crystal  symmetry  case  functional  remark  result
FeHg₂SeTe₂  C2/m  -  PBEsol+DMFT  -  largest persistent d-electron local moment in the paramagnet 2.323 μB; largest instantaneous d-shell moment m_inst 2.513 μB
Mn₂IrIn  F-43m  with the lattice vectors of Mn₂CoIn  PBEsol+DMFT  -  largest persistent d-electron local moment in the paramagnet 3.217 μB; largest instantaneous d-shell moment m_inst 3.449 μB
V₄PbC₂As  P-6m2  with the lattice vectors of V₄GaC₂As  PBEsol+DMFT  -  largest persistent d-electron local moment in the paramagnet 0.213 μB; largest instantaneous d-shell moment m_inst 1.810 μB; QP mass enhancement 1.218
Ca₃HfCrO₇  I4mm  -  PBEsol+DMFT  -  largest persistent d-electron local moment in the paramagnet 1.965 μB; largest instantaneous d-shell moment m_inst 2.321 μB
CrTiNbN3  I4mm  -  PBEsol+DMFT  not the ground state  largest persistent d-electron local moment in the paramagnet 1.820 μB; largest instantaneous d-shell moment m_inst 2.451 μB
Ti₂Fe₂Ir₂SnAl  P-4m2  -2% [110] uniaxial strain  PBEsol+DMFT  -  largest persistent d-electron local moment in the paramagnet 0.676 μB; largest instantaneous d-shell moment m_inst 1.783 μB; QP mass enhancement 2.033
Fe2PdNi6  C2/m  -  PBEsol+DMFT  -  largest persistent d-electron local moment in the paramagnet 2.532 μB; largest instantaneous d-shell moment m_inst 2.753 μB
CrPt4Ni3  I4/mmm  -1.2% uniaxial strain along [001]  PBEsol+DMFT  -  largest persistent d-electron local moment in the paramagnet 2.613 μB; largest instantaneous d-shell moment m_inst 3.097 μB
Mg₄FeSTe₄  I-4  -  PBEsol+DMFT  -  largest persistent d-electron local moment in the paramagnet 3.855 μB; largest instantaneous d-shell moment m_inst 3.879 μB
Zr8Co2N  C2/m  +2.4% uniaxial strain along [010]  PBEsol+DMFT  -  largest persistent d-electron local moment in the paramagnet 0.099 μB; largest instantaneous d-shell moment m_inst 1.444 μB; QP mass enhancement 1.054
HfVMo2N4  P3m1  -0.5% biaxial strain in the (0001) plane  PBEsol+DMFT  -  largest persistent d-electron local moment in the paramagnet 0.477 μB; largest instantaneous d-shell moment m_inst 1.783 μB; QP mass enhancement 1.425
CaMgPd₂Si₂  P-3m1  -  PBEsol+DMFT  -  largest persistent d-electron local moment in the paramagnet 0.012 μB; largest instantaneous d-shell moment m_inst 0.672 μB; QP mass enhancement 1.005
Sc₄FeIr  P4/mmm  -  PBEsol+DMFT  -  largest persistent d-electron local moment in the paramagnet 0.092 μB; largest instantaneous d-shell moment m_inst 1.641 μB; QP mass enhancement 1.042
MnAuLi  I4mm  -  PBEsol+DMFT  -  largest persistent d-electron local moment in the paramagnet 3.791 μB; largest instantaneous d-shell moment m_inst 3.868 μB
rutile VO₂  P4₂/mnm  -  PBEsol+DMFT  -  largest persistent d-electron local moment in the paramagnet 0.659 μB; largest instantaneous d-shell moment m_inst 1.573 μB; QP mass enhancement 2.038
Ga₄Fe₄C  I4/mmm  -  PBEsol+DMFT  -  largest persistent d-electron local moment in the paramagnet 1.159 μB; largest instantaneous d-shell moment m_inst 2.006 μB; QP mass enhancement 2.162
Ba₂NiF₆  I4/mmm  -  PBEsol+DMFT  -  largest persistent d-electron local moment in the paramagnet 1.927 μB; largest instantaneous d-shell moment m_inst 1.945 μB
Fe₅BGe₂  I4/mcm  -  PBEsol+DMFT  -  largest persistent d-electron local moment in the paramagnet 1.258 μB; largest instantaneous d-shell moment m_inst 2.057 μB; QP mass enhancement 2.463
Mn₂V₃AlS₈  R-3m  -  PBEsol+DMFT  -  largest persistent d-electron local moment in the paramagnet 4.693 μB; largest instantaneous d-shell moment m_inst 4.728 μB
L21 Co₂FeSi  -  -  PBEsol+DMFT  -  largest persistent d-electron local moment in the paramagnet 2.480 μB; largest instantaneous d-shell moment m_inst 2.694 μB
Cr₇Ir  P4/mmm  with the lattice vectors of Co₇Ir  PBEsol+DMFT  -  largest persistent d-electron local moment in the paramagnet 0.261 μB; largest instantaneous d-shell moment m_inst 1.962 μB; QP mass enhancement 1.269
Ru2Al2Co  R3m  -  PBEsol+DMFT  -  largest persistent d-electron local moment in the paramagnet 0.421 μB; largest instantaneous d-shell moment m_inst 1.593 μB; QP mass enhancement 1.458
FePt₃  I4/mmm  +0.75% (001) biaxial strain  PBEsol+DMFT  -  largest persistent d-electron local moment in the paramagnet 2.762 μB; largest instantaneous d-shell moment m_inst 2.938 μB
MnHg₃Se₄  P-43m  +0.5% (111) biaxial strain  PBEsol+DMFT  -  largest persistent d-electron local moment in the paramagnet 4.496 μB; largest instantaneous d-shell moment m_inst 4.540 μB
CaCuFeGe2  I-4m2  -  PBEsol+DMFT  not the ground state  largest persistent d-electron local moment in the paramagnet 1.407 μB; largest instantaneous d-shell moment m_inst 2.105 μB; QP mass enhancement 2.793
Co3Ir4  I4/mmm  -  PBEsol+DMFT  -  largest persistent d-electron local moment in the paramagnet 0.721 μB; largest instantaneous d-shell moment m_inst 1.609 μB; QP mass enhancement 1.792
NbC  P-6m2  -1.6% uniaxial strain along [0001]  PBEsol+DMFT  -  largest persistent d-electron local moment in the paramagnet 0.120 μB; largest instantaneous d-shell moment m_inst 1.657 μB; QP mass enhancement 1.077
KNi₂S₂  I4/mmm  -  PBEsol+DMFT  -  largest persistent d-electron local moment in the paramagnet 0.266 μB; largest instantaneous d-shell moment m_inst 1.070 μB; QP mass enhancement 1.676
LaMnAl  Imma  -  PBEsol+DMFT  -  largest persistent d-electron local moment in the paramagnet 3.272 μB; largest instantaneous d-shell moment m_inst 3.487 μB
MnAl₂TiO₆  R3  +1% (0001) biaxial strain  PBEsol+DMFT  not the ground state  largest persistent d-electron local moment in the paramagnet 4.827 μB; largest instantaneous d-shell moment m_inst 4.844 μB
L12 Mn₃Ge  -  +1.6% (111) biaxial strain  PBEsol+DMFT  -  largest persistent d-electron local moment in the paramagnet 2.995 μB; largest instantaneous d-shell moment m_inst 3.304 μB
Sc₃NbCo₄  P4/mmm  -  PBEsol+DMFT  doubtful: the result may owe much to the strain of another method's geometry  largest persistent d-electron local moment in the paramagnet 0.522 μB; QP mass enhancement 1.681